First-principles data

HSE06 run on Ca4LaO(BO3)3 (lanthanum calcium oxyborate) (space group Cm, no. 8), Y replacing Ca, 4b (0, 0.11, 0) (remark: further charges may be stable) finished: (+/-) level relative to the valence band maximum = 5.36 eV, (+/-) level's depth below the conduction band minimum = 0.70 eV
r²SCAN with HSE06 band edges run on AgMoO2(PO4) (space group P21/c), Cr on Mo's site, site 4e at 0.14 0.1 0.89, in the growth that favours it most (remark: further charges may be stable) finished: energy of formation for net charge 0 with the electron chemical potential at the VBM = 1.92 eV, energy of formation for net charge -1 with the electron chemical potential at the VBM = 3.59 eV, energy of formation for net charge -2 with the electron chemical potential at the VBM = 6.67 eV
HSE06 run on ordered SnTe0.5Se1.5 (space group Pmn21, no. 31) finished: computed monolayer band gap = 0.55 eV
r²SCAN with HSE06 band edges run on Bi4Cu4S9 (space group Pnma, no. 62), P replacing S, Wyckoff position 4c at (0.19, 0.25, 0.25), growth conditions giving the defect its lowest formation energy (remark: further charges may be stable) finished: defect formation energy at mid-gap = 0.94 eV
r2SCAN run on YPd2Ge2 (space group I4/mmm), dilute As solute (remark: it replaces Ge; with a chemical potential of -0.35 eV for the replaced atom) finished: heat of solution ΔH_sol from the pure element = -0.56 eV
r²SCAN with HSE06 band edges run on Ge2ON2 (space group Cmc21), interstitial H finished: (+/-) level relative to the valence band maximum = 3.72 eV, (+/-) level's depth below the conduction band minimum = 0.71 eV
r²SCAN with HSE06 band edges run on ZnBe2S3 (space group Fdd2), interstitial H, in the growth that favours it most finished: defect formation energy at mid-gap = 2.47 eV
r2SCAN run on Pd5S2 (space group C2/c), (110) surface, ending in S over Pd finished: surface energy γ = 0.79 J m-2
r²SCAN+rVV10 run on AgIn(Te1−xSx)2 (x = 0.9) (space group I-42d, no. 122), randomly substituted solid solution finished: average Ag–Te nearest-neighbor distance = 2.79 Å, average Ag–S nearest-neighbor distance = 2.55 Å, average In–Te nearest-neighbor distance = 2.75 Å, average In–S nearest-neighbor distance = 2.48 Å
r2SCAN run on Nb4V2Si5 (space group Ibam, no. 72), (011)-oriented surface, NbVSi-terminated, with Nb beneath finished: outward displacement of the outermost Si atoms relative to the slab centre = 0.05 Å, outward displacement of the outermost Nb atoms relative to the slab centre = -0.20 Å, outward displacement of the outermost V atoms relative to the slab centre = -0.17 Å
r2SCAN run on ordered Ge0.25Si0.75O2 (space group P3221, no. 154) finished: energy above the ground-state hull = 22 meV per atom, crystal binding energy relative to isolated atoms = 6.08 eV/atom, crystallographic density Dx = 3.07 g cm⁻³
r²SCAN+rVV10 with HSE06 band edges run on RbYS2 (space group R-3m, no. 166), S-site vacancy, growth conditions giving the lowest defect formation energy (remark: further charges may be stable) finished: defect formation energy at mid-gap = -0.12 eV
r²SCAN with HSE06 band edges run on Sn2O(SO4) (tin(II) oxysulfate) (space group P-421c, no. 114), F replacing O, crystallographic site 8e at (0.15, 0.32, 0.44), synthesis conditions most favoring the defect finished: defect formation energy at mid-gap = 0.53 eV
HSE06 run on MgO (space group Fm-3m), Li on Mg's site next to Li on Mg's site finished: binding energy (positive = bound) for (Li(Mg)–Li(Mg))× from Li(Mg)× + Li(Mg)× = 0.39 eV, binding energy (positive = bound) for (Li(Mg)–Li(Mg))′ from Li(Mg)′ + Li(Mg)× = 0.17 eV, binding energy (positive = bound) for (Li(Mg)–Li(Mg))′′ from Li(Mg)′ + Li(Mg)′ = -0.48 eV
r²SCAN+rVV10 run on CrSiTe3 (chromium silicon telluride) (space group R-3, no. 148), (0001)-oriented surface, terminated by 3 Te, with Si beneath finished: computed Eg(surface) = 0.66 eV
HSE06 run on K3Na2SnP3 (space group Cmce, no. 64), C replacing P, site (0, 0.2, 0.41), multiplicity 8, Wyckoff letter f finished: (2+/+) level relative to the valence band maximum = 0.09 eV, (2+/+) level's depth below the conduction band minimum = 1.74 eV, (+/0) level relative to the valence band maximum = 0.43 eV, (+/0) level's depth below the conduction band minimum = 1.39 eV, (0/-) level relative to the valence band maximum = 1.24 eV, (0/-) level's depth below the conduction band minimum = 0.58 eV
r²SCAN with HSE06 band edges run on Na2Se3 (sodium triselenide) (space group Pnma, no. 62), Br replacing Se, Wyckoff position 4c at (0.02, 0.25, 0.65), growth conditions giving the defect its lowest formation energy (remark: further charges may be stable) finished: energy of formation for net charge +1 with the electron chemical potential at the VBM = 0.70 eV, energy of formation for net charge 0 with the electron chemical potential at the VBM = 1.18 eV, energy of formation for net charge -1 with the electron chemical potential at the VBM = 1.59 eV
r²SCAN+rVV10 run on ordered GeSe0.5S0.5 (space group P21/m, no. 11), (103)-oriented surface, Se-terminated, with S beneath finished: outward displacement of the outermost Se atoms relative to the slab centre = 0.07 Å
HSE06 run on monoclinic zirconium dioxide (space group P21/c, no. 14), Cl replacing O paired with C replacing O (remark: a level of C_O–Cl_O may be missing) finished: binding energy (positive = bound) for Fermi level in the middle of the gap = -0.08 eV, binding energy (positive = bound) for Fermi level at the conduction band minimum = 0.25 eV, binding energy (positive = bound) for neutral defects = 2.36 eV
r2SCAN run on Mg4Pt15Sb (space group P4/mmm, no. 123), neutral Mg-site vacancy, 2g site at (0, 0, 0.4), under Mg-rich conditions finished: formation energy E_f = 3.31 eV
r²SCAN+rVV10 with HSE06 band edges run on WOF4 (space group I4), F vacancy finished: 300 K emission peak width (FWHM) for capture of a VBM hole by the 0 charge state = 0.74 eV
r2SCAN run on rock-salt TaC (space group Fm-3m), dilute O solute on C's site finished: solution energy at the solubility limit = 0.99 eV, volume difference relative to the pure host = 1.1 Å³ per solute atom
r²SCAN with HSE06 band edges run on wolframite-type gallium tantalate, Ta-site vacancy (remark: further charges may be stable) finished: PL band width W(300 K) for electron capture by the -4 state = 0.76 eV
HSE06 run on C6H10MnN8O (space group P-1, no. 2) finished: computed monolayer band gap = 2.83 eV